Relaxed structures from a DFT study of the reaction H2Se(g) → SeH* + H* (dissociative adsorption; SeH goes to the Si adatom and H to the Si rest atom) at an adatom and the nearest rest atom (bare Si and bare Si) on clean Si(111)-2×2 with adatoms

They can include metastable forms and reference structures, such as a clean host or a free molecule. Learned potentials proposed many of the starting structures, and made any amorphous part.

A slab (H14SeSi99), relaxed in r2SCAN+rVV10 with the first 36 atoms held:
114
Lattice="13.3149 0 0 6.6575 11.5311 0 0 0 30" pbc="T T F"
H 0 0 6
H 6.657 0 6
H 3.329 1.922 6
H 9.986 1.922 6
H 6.658 3.844 6
H 13.315 3.844 6
H 3.329 5.766 6
H 9.986 5.766 6
H 6.657 7.687 6
H 13.315 7.687 6
H 9.986 9.609 6
H 16.644 9.609 6
Si 0 0 7.49
Si 6.657 0 7.49
Si 3.329 1.922 7.49
Si 9.986 1.922 7.49
Si 6.658 3.844 7.49
Si 13.315 3.844 7.49
Si 3.329 5.766 7.49
Si 9.986 5.766 7.49
Si 6.657 7.687 7.49
Si 13.315 7.687 7.49
Si 9.986 9.609 7.49
Si 16.644 9.609 7.49
Si 2.219 0 8.275
Si 8.877 0 8.275
Si 5.548 1.922 8.275
Si 12.205 1.922 8.275
Si 2.219 3.844 8.275
Si 8.877 3.844 8.275
Si 5.548 5.766 8.275
Si 12.205 5.766 8.275
Si 8.877 7.687 8.275
Si 15.534 7.687 8.275
Si 5.548 9.609 8.275
Si 12.205 9.609 8.275
Si 2.211 0.003 10.634
Si 5.548 1.922 10.585
Si 12.208 1.922 10.639
Si 15.527 3.838 10.636
Si 8.878 3.853 10.634
Si 5.556 5.769 10.636
Si 12.204 5.766 10.593
Si 8.875 7.685 10.639
Si 15.535 7.686 10.635
Si 5.549 9.61 10.593
Si 12.212 9.604 10.635
Si 15.535 11.523 10.635
Si 4.447 0.019 11.377
Si 7.747 1.924 11.377
Si 4.449 3.825 11.383
Si 11.108 3.866 11.405
Si 14.399 5.764 11.402
Si 4.452 7.709 11.402
Si 11.107 7.666 11.405
Si 7.742 9.609 11.405
Si 14.429 9.601 11.441
Si 17.767 11.51 11.404
Si 14.422 1.92 11.454
Si 7.769 5.767 11.455
Si 4.464 0.042 13.722
Si 7.717 1.921 13.723
Si 4.468 3.793 13.733
Si 14.404 1.918 13.829
Si 11.132 3.905 13.76
Si 7.78 5.781 13.83
Si 14.349 5.761 13.757
Si 11.131 7.623 13.76
Si 4.48 7.75 13.757
Si 7.696 9.608 13.761
Si 14.442 9.578 13.81
Si 17.792 11.468 13.759
Si 9.995 1.919 14.209
Si 16.64 5.771 14.195
Si 9.984 9.6 14.212
Si 3.318 1.918 14.595
Si 6.666 3.851 14.597
Si 13.328 11.508 14.554
Si 0.004 0.002 14.674
Si 13.319 3.835 14.668
Si 9.982 5.763 14.674
Si 6.663 7.68 14.669
Si 13.318 7.69 14.664
Si 16.64 9.607 14.663
Si 9.998 1.918 16.491
Si 16.642 5.768 16.476
Si 9.984 9.598 16.492
Si 13.347 11.472 16.93
Si 3.281 1.912 16.99
Si 6.688 3.878 16.994
Si 13.232 3.948 17.072
Si 10.127 5.777 17.078
Si 13.254 7.558 17.068
Si 6.61 7.812 17.074
Si 16.786 9.596 17.068
Si 19.894 11.414 17.078
Si 5.559 1.899 17.471
Si 8.98 0.095 17.616
Si 12.078 1.911 17.611
Si 8.989 3.739 17.629
Si 15.571 3.98 17.614
Si 5.411 5.803 17.615
Si 15.593 7.584 17.585
Si 8.951 7.795 17.616
Si 12.069 9.567 17.619
Si 8.912 11.381 17.632
Si 12.21 5.761 18.168
Si 5.549 9.603 18.169
Si 9.986 1.919 19.025
Si 16.636 5.778 18.963
Si 9.989 9.61 19.037
H 5.211 0.31 19.925
H 7.069 1.373 19.946
Se 5.629 1.737 19.959

A slab (H14SeSi99, net moment 2 μB), relaxed in r2SCAN+rVV10 with the first 36 atoms held:
114
Lattice="13.3149 0 0 6.6575 11.5311 0 0 0 30" pbc="T T F"
H 0 0 6
H 6.657 0 6
H 3.329 1.922 6
H 9.986 1.922 6
H 6.658 3.844 6
H 13.315 3.844 6
H 3.329 5.766 6
H 9.986 5.766 6
H 6.657 7.687 6
H 13.315 7.687 6
H 9.986 9.609 6
H 16.644 9.609 6
Si 0 0 7.49
Si 6.657 0 7.49
Si 3.329 1.922 7.49
Si 9.986 1.922 7.49
Si 6.658 3.844 7.49
Si 13.315 3.844 7.49
Si 3.329 5.766 7.49
Si 9.986 5.766 7.49
Si 6.657 7.687 7.49
Si 13.315 7.687 7.49
Si 9.986 9.609 7.49
Si 16.644 9.609 7.49
Si 2.219 0 8.275
Si 8.877 0 8.275
Si 5.548 1.922 8.275
Si 12.205 1.922 8.275
Si 2.219 3.844 8.275
Si 8.877 3.844 8.275
Si 5.548 5.766 8.275
Si 12.205 5.766 8.275
Si 8.877 7.687 8.275
Si 15.534 7.687 8.275
Si 5.548 9.609 8.275
Si 12.205 9.609 8.275
Si 2.21 0.003 10.636
Si 5.548 1.922 10.586
Si 12.207 1.923 10.639
Si 15.526 3.838 10.637
Si 8.879 3.853 10.636
Si 5.557 5.77 10.638
Si 12.204 5.766 10.589
Si 8.875 7.686 10.639
Si 15.534 7.687 10.636
Si 5.548 9.61 10.589
Si 12.211 9.605 10.636
Si 15.535 11.524 10.636
Si 4.447 0.021 11.381
Si 7.745 1.925 11.381
Si 4.449 3.826 11.385
Si 11.111 3.869 11.406
Si 14.399 5.765 11.401
Si 4.452 7.709 11.402
Si 11.109 7.663 11.403
Si 7.738 9.608 11.406
Si 14.428 9.604 11.443
Si 17.768 11.508 11.403
Si 14.42 1.921 11.455
Si 7.77 5.768 11.455
Si 4.463 0.042 13.726
Si 7.718 1.922 13.726
Si 4.469 3.791 13.738
Si 14.399 1.92 13.831
Si 11.127 3.91 13.758
Si 7.781 5.787 13.832
Si 14.342 5.763 13.759
Si 11.126 7.626 13.754
Si 4.482 7.758 13.76
Si 7.694 9.615 13.759
Si 14.441 9.582 13.813
Si 17.791 11.474 13.754
Si 9.995 1.924 14.216
Si 16.638 5.775 14.182
Si 9.98 9.603 14.215
Si 3.312 1.918 14.598
Si 6.669 3.855 14.599
Si 13.327 11.51 14.564
Si 13.314 0.005 14.68
Si 13.313 3.838 14.675
Si 9.982 5.769 14.68
Si 6.664 7.686 14.676
Si 13.313 7.693 14.664
Si 16.64 9.614 14.665
Si 9.993 1.934 16.489
Si 16.632 5.788 16.463
Si 9.972 9.609 16.488
Si 13.346 11.477 16.942
Si 3.277 1.908 16.998
Si 6.696 3.881 17
Si 13.208 3.955 17.083
Si 10.115 5.791 17.082
Si 13.233 7.572 17.069
Si 6.615 7.836 17.084
Si 16.784 9.622 17.07
Si 19.886 11.432 17.082
Si 5.556 1.907 17.482
Si 8.98 0.127 17.627
Si 12.05 1.92 17.642
Si 8.999 3.737 17.645
Si 15.556 3.984 17.602
Si 5.416 5.817 17.603
Si 15.578 7.611 17.577
Si 8.957 7.822 17.642
Si 12.044 9.583 17.626
Si 8.908 11.372 17.643
Si 12.198 5.775 18.179
Si 18.859 9.621 18.18
Si 16.63 5.789 18.893
Si 9.975 1.928 19.078
Si 9.988 9.623 19.077
H 5.22 0.312 19.926
H 7.086 1.373 19.934
Se 5.644 1.739 19.96

A slab (H14SeSi99), relaxed in r2SCAN+rVV10 with the first 36 atoms held:
114
Lattice="13.3149 0 0 6.6575 11.5311 0 0 0 30" pbc="T T F"
H 0 0 6
H 6.657 0 6
H 3.329 1.922 6
H 9.986 1.922 6
H 6.658 3.844 6
H 13.315 3.844 6
H 3.329 5.766 6
H 9.986 5.766 6
H 6.657 7.687 6
H 13.315 7.687 6
H 9.986 9.609 6
H 16.644 9.609 6
Si 0 0 7.49
Si 6.657 0 7.49
Si 3.329 1.922 7.49
Si 9.986 1.922 7.49
Si 6.658 3.844 7.49
Si 13.315 3.844 7.49
Si 3.329 5.766 7.49
Si 9.986 5.766 7.49
Si 6.657 7.687 7.49
Si 13.315 7.687 7.49
Si 9.986 9.609 7.49
Si 16.644 9.609 7.49
Si 2.219 0 8.275
Si 8.877 0 8.275
Si 5.548 1.922 8.275
Si 12.205 1.922 8.275
Si 2.219 3.844 8.275
Si 8.877 3.844 8.275
Si 5.548 5.766 8.275
Si 12.205 5.766 8.275
Si 8.877 7.687 8.275
Si 15.534 7.687 8.275
Si 5.548 9.609 8.275
Si 12.205 9.609 8.275
Si 2.213 0.005 10.639
Si 5.543 1.922 10.584
Si 12.207 1.922 10.636
Si 15.528 3.839 10.639
Si 8.877 3.85 10.636
Si 5.555 5.769 10.639
Si 12.208 5.77 10.585
Si 8.874 7.683 10.641
Si 15.532 7.691 10.64
Si 5.55 9.605 10.585
Si 12.213 9.607 10.639
Si 15.534 11.525 10.636
Si 4.45 0.019 11.392
Si 7.735 1.922 11.38
Si 4.45 3.825 11.392
Si 11.115 3.876 11.39
Si 14.399 5.766 11.404
Si 4.45 7.709 11.403
Si 11.107 7.666 11.403
Si 7.742 9.609 11.404
Si 17.772 11.5 11.39
Si 14.419 1.922 11.455
Si 7.769 5.765 11.458
Si 14.427 9.609 11.456
Si 4.48 0.056 13.747
Si 7.712 1.921 13.72
Si 4.478 3.788 13.747
Si 11.132 3.908 13.733
Si 17.789 11.469 13.733
Si 14.401 1.923 13.83
Si 7.776 5.775 13.835
Si 14.342 5.758 13.762
Si 11.13 7.613 13.761
Si 17.787 7.763 13.761
Si 7.684 9.618 13.763
Si 14.435 9.598 13.832
Si 9.996 1.923 14.156
Si 16.64 5.771 14.183
Si 9.983 9.604 14.182
Si 3.309 1.921 14.609
Si 6.675 3.848 14.627
Si 13.334 11.524 14.626
Si 13.307 0.011 14.679
Si 13.308 3.834 14.679
Si 9.981 5.754 14.676
Si 6.659 7.682 14.665
Si 13.317 7.694 14.665
Si 16.638 9.622 14.677
Si 9.99 1.924 16.391
Si 16.627 5.785 16.461
Si 9.971 9.602 16.462
Si 6.693 0.02 17.024
Si 3.337 1.928 17.003
Si 6.691 3.832 17.026
Si 13.2 3.939 17.088
Si 10.123 5.737 17.084
Si 13.241 7.554 17.072
Si 6.583 7.826 17.072
Si 16.779 9.644 17.084
Si 19.855 11.441 17.088
Si 15.55 3.971 17.596
Si 5.422 5.788 17.594
Si 15.589 7.617 17.583
Si 8.931 7.764 17.578
Si 12.083 9.594 17.591
Si 8.891 11.412 17.593
Si 9.015 0.183 17.652
Si 5.55 1.925 17.746
Si 11.989 1.925 17.655
Si 9.015 3.667 17.652
Si 12.201 5.764 18.183
Si 18.858 9.615 18.183
Si 16.634 5.774 18.873
Si 9.975 9.599 18.872
Si 9.984 1.923 19.074
Se 5.606 2.044 20.046
H 4.924 0.75 20.207
H 9.965 1.925 20.569

A slab (H14SeSi99), relaxed in r2SCAN+rVV10 with the first 36 atoms held:
114
Lattice="13.3149 0 0 6.6575 11.5311 0 0 0 30" pbc="T T F"
H 0 0 6
H 6.657 0 6
H 3.329 1.922 6
H 9.986 1.922 6
H 6.658 3.844 6
H 13.315 3.844 6
H 3.329 5.766 6
H 9.986 5.766 6
H 6.657 7.687 6
H 13.315 7.687 6
H 9.986 9.609 6
H 16.644 9.609 6
Si 0 0 7.49
Si 6.657 0 7.49
Si 3.329 1.922 7.49
Si 9.986 1.922 7.49
Si 6.658 3.844 7.49
Si 13.315 3.844 7.49
Si 3.329 5.766 7.49
Si 9.986 5.766 7.49
Si 6.657 7.687 7.49
Si 13.315 7.687 7.49
Si 9.986 9.609 7.49
Si 16.644 9.609 7.49
Si 2.219 0 8.275
Si 8.877 0 8.275
Si 5.548 1.922 8.275
Si 12.205 1.922 8.275
Si 2.219 3.844 8.275
Si 8.877 3.844 8.275
Si 5.548 5.766 8.275
Si 12.205 5.766 8.275
Si 8.877 7.687 8.275
Si 15.534 7.687 8.275
Si 5.548 9.609 8.275
Si 12.205 9.609 8.275
Si 2.213 0.006 10.639
Si 5.545 1.922 10.584
Si 12.208 1.922 10.637
Si 15.528 3.838 10.639
Si 8.876 3.85 10.636
Si 5.555 5.768 10.639
Si 12.207 5.769 10.585
Si 8.873 7.683 10.64
Si 15.531 7.692 10.64
Si 5.55 9.606 10.586
Si 12.213 9.607 10.639
Si 15.534 11.525 10.636
Si 4.45 0.019 11.391
Si 7.736 1.922 11.383
Si 4.45 3.824 11.392
Si 11.114 3.874 11.391
Si 14.4 5.766 11.401
Si 4.45 7.709 11.401
Si 11.107 7.666 11.401
Si 7.742 9.609 11.401
Si 17.771 11.501 11.391
Si 14.42 1.922 11.457
Si 7.769 5.765 11.459
Si 14.426 9.61 11.457
Si 4.479 0.057 13.747
Si 7.712 1.923 13.724
Si 4.48 3.787 13.748
Si 11.131 3.906 13.734
Si 17.789 11.469 13.735
Si 14.404 1.923 13.833
Si 7.776 5.775 13.835
Si 14.343 5.758 13.759
Si 11.13 7.613 13.758
Si 17.788 7.761 13.758
Si 7.685 9.617 13.759
Si 14.433 9.601 13.833
Si 9.996 1.922 14.17
Si 16.641 5.77 14.18
Si 9.984 9.604 14.179
Si 3.312 1.922 14.615
Si 6.675 3.849 14.632
Si 13.332 11.526 14.629
Si 13.308 0.009 14.675
Si 13.308 3.835 14.675
Si 9.981 5.755 14.674
Si 6.659 7.683 14.664
Si 13.317 7.694 14.661
Si 16.639 9.62 14.672
Si 9.989 1.925 16.406
Si 16.628 5.78 16.458
Si 9.969 9.6 16.458
Si 6.683 0.018 17.026
Si 3.339 1.924 17.009
Si 6.683 3.827 17.03
Si 13.2 3.942 17.083
Si 10.124 5.741 17.081
Si 13.239 7.551 17.067
Si 6.582 7.827 17.071
Si 16.78 9.637 17.078
Si 19.857 11.437 17.082
Si 9.005 0.168 17.64
Si 12.001 1.923 17.646
Si 15.548 3.969 17.589
Si 5.423 5.788 17.589
Si 15.586 7.613 17.577
Si 8.929 7.764 17.579
Si 12.081 9.588 17.587
Si 8.89 11.409 17.589
Si 9.007 3.677 17.651
Si 5.548 1.922 17.769
Si 12.2 5.764 18.182
Si 18.855 9.616 18.183
Si 16.631 5.779 18.869
Si 9.976 9.598 18.868
Si 9.979 1.923 19.067
H 5.535 1.92 19.263
Se 9.825 2.034 21.356
H 10.334 0.664 21.508
